DFT results

The initial uptake of dichlorobis(cyclopentadienyl)hafnium after the inhibitor acetic acid (100 Pa; a layer with a one-molecule gap in each cell wherever it stays) on clean W(110) vs. amorphous SiO2 with 4.1 OH/nm² (gas-phase precursor at a pressure of 10 Pa) was studied in transition-state theory on optB88-vdW//r²SCAN+rVV10 (no better than guessing on published processes) (remark: r2SCAN+rVV10 missed its lab check on sticking probabilities; first steps on ideal surfaces, not a film's selectivity; one patch of a glass that a learned potential made; the limits are for a further step that takes 1 s or no time; the reference surface relaxed to a lower form; the slab has a lower form; this approach missed its lab check on selectivity; uptake on SiO2 may be too high; uptake on W(110) is rough), where its lower limit of log10 of the uptake-rate ratio W(110)/SiO2 at 150 °C equals -19.3 and its log10(uptake rate on W(110) / uptake rate on SiO2) at 150 °C, upper limit equals -18.2. [Zr(CO3)(OH)2(H2O)3] dissolved in water (pentagonal bipyramidal, singlet, ligand bound by 2 O; ligand, in any protonation state: carbonate) was studied in ωB97M-V/SMD//B3LYP-D4 with no outer waters, where its Wiberg bond index between Zr and the ligand O atom equals 0.48, its smallest Zr–O(hydroxide) Wiberg bond index (WBI) equals 0.82, its greatest Wiberg bond index from Zr to a hydroxido ligand equals 0.90, its WBI_min(Zr–OH2) equals 0.28 and its Zr–H₂O Wiberg bond order (highest value) equals 0.31. Within r²SCAN+rVV10 on r²SCAN geometries, an extra Sn atom in amorphous SiO2 (charge +1, mean over cells) (remark: the same calculation in r2SCAN missed its lab check; a learned potential made the glass) is found to have a migration barrier over 10 Å from the lowest-energy site of 0.80 eV. Within PBEsol ΔSCF on r²SCAN+rVV10 geometries, a surface O atom (bonded to H and 3 La, and to Hf of the adsorbate; donating an H bond to N; 0.1 Å below the adsorbate-free surface's top heavy atom) beside the adsorbed product of the step O-H* + Hf(NMe2)4 → O-Hf(NMe2)3* + HNMe2 on hydroxylated hexagonal La2O3(0001), with 10.0 OH per nm² (coverage 0.83 per nm²) (remark: its lab check passed, but had no case like this; one of several forms of this termination; the surface is metastable, as it has a lower form; the product may have lower forms; a little less sure, as it converged slowly) is found to have an O 1s BE (vs. E_vac of the adsorbate-free surface, one-point calibration to experiment) of 534.18 eV. the dissociation of adsorbed SiCl2CH3 into adsorbed CH3 and SiCl2 on the Si-terminated NbSi2(10-12) surface was studied in harmonic transition-state theory on optB88-vdW//rev-vdW-DF2 (remark: the same calculation in rev-vdW-DF2 missed its lab check on barriers), where its log10 kf(200 °C) in s⁻¹ equals 0.7, its log10 kf(300 °C) in s⁻¹ equals 2.7, its log10 kf(400 °C) in s⁻¹ equals 4.1 and its base-10 logarithm of the per-site reverse rate constant in s⁻¹ at 300 °C and unit coverages equals 2.9. the gas-phase reaction Si5H12 + NH3 → Si(SiH3)3(NH2) + SiH4 was studied in ωB97M-V//PBE0-D3(BJ) (remark: not checked against measurements; the barrier from the reactants' complex may be much higher), where its apparent enthalpy barrier of the single step at 298 K, relative to infinitely separated reactants equals 162.5 kJ/mol, its Gibbs free energy of activation at 298 K and 1 bar (one step, relative to separated reactants) equals 202 kJ/mol, its Gibbs free energy of activation at 500 K and 1 bar (one step, relative to separated reactants) equals 228 kJ/mol and its Gibbs free energy of activation at 700 K and 1 bar (one step, relative to separated reactants) equals 252 kJ/mol. rupture of the Si–O bond of SiF3-OSi(OH)3 (a molecular model of SiO2) by F⁻-assisted water attack in aqueous medium (3 additional explicit water molecules, 1 M etchant, associative mechanism) was studied in r²SCAN-D4/SMD//B3LYP-D4 (remark: this method missed its lab check; the vibrations don't confirm a saddle), where its Gibbs free energy of TS2 (Si–O bond cleavage with H transfer) relative to the separated reactants at 25 °C equals 9.1 kJ/mol. Within r²SCAN, polar orthorhombic (Pca21) ZrO2 with Sc on 6.25% of the cation sites and compensating vacancies on 1.56% of the O sites ((001) film, +1% biaxial strain, one Zr30Sc2O63 SQS) (remark: not checked against measurements) is found to have an a-axis lattice constant of 5.329 Å, a unit-cell parameter b of 5.121 Å and a cell parameter c of 5.078 Å. the aqueous reaction H2O2 + H14Si9 (SMILES [SiH2]1[SiH]2[SiH2][SiH]3[SiH2][SiH]1[SiH2][SiH]3[SiH2]2) → H2O + H14OSi9 (SMILES O1[SiH]2[SiH2][SiH]3[SiH2][SiH]1[SiH2][SiH]([SiH2]2)[SiH2]3) (undissociated molecules at 1 mol/L in pure water, no explicit solvent) was studied in LC-ωPBE-D3(BJ)/SMD//B3LYP-D4 (remark: checked against only a few measurements), where its free energy of reaction ΔGr (T = 25 °C) equals -462.5 kJ/mol. the reaction acac* → CH3C(CH)O* + CH3CO* on Si-terminated CoSi2(111) (acac: acetylacetonate) was studied in RPBE//rev-vdW-DF2 (remark: not checked against measurements), where its reaction energy for separately adsorbed reactants and products equals -0.43 eV. the gas-phase dissociative electron attachment e⁻ + EtOH → C2H5 + OH⁻ (parent molecule: ethanol) was studied in ωB97M-V//ωB97X-D3(BJ) (remark: not checked against measurements), where its thermodynamic energy threshold E_thr at 0 K equals 2.26 eV. Within RPBE//rev-vdW-DF2, SiBr2Cl* → SiBr2* + Cl* on the Si-terminated C54-TiSi2(111) surface (remark: not checked against measurements) is found to have a reaction energy for separately adsorbed reactants and products of 0.06 eV. Within r²SCAN+rVV10, AlMe2Cl adsorbed on GaAs(100)-(2×2), ending in As-S pairs (coverage 0.78 per nm², intact) (remark: not checked against measurements) is found to have a binding energy relative to ½ (Me2AlCl)2 in the gas phase (negative = more stable than the free molecule) of -0.53 eV. Interstitial Mn in HfO2 (space group Pca21) (in the lowest form on its migration path) was studied in HSE06 (remark: a rival form or path lies close; not checked against measurements), where its relaxation volume ΔV_rel of the 0 charge state equals 9.8 Å³. Within HSE06 on r²SCAN geometries, an O atom (bonded to 2 In and 1 Zn at 2.00 to 2.11 Å) in amorphous oxide with a metal composition of In:Ga:Zn = 2:1:1 (quenched, defect-free, sample ID 1) (remark: such values missed their lab check; a learned potential made the glass; the sign means little, as η is near 1) is found to have an oxygen-17 quadrupolar coupling C_Q of -2.74 MHz. Within r²SCAN+rVV10, the reaction In-O + H2O → In-OH + H-O of one molecule with one In-O bond in InGaZnO4 (amorphous) (for one 2.12 Å bond chosen for a low-energy transition state, attacked In bonded to 6 O, leaving O bonded to 1 Zn and 2 In at 116° and 138° to that bond) (remark: this method missed its lab check on reaction energies; a learned potential made the glass; other bonds change too; the search is unsure in glasses with a metal; the attacked bond doesn't fully break) is found to have a reaction energy relative to the gas-phase molecule and the pristine glass (negative = exothermic) of -0.55 eV.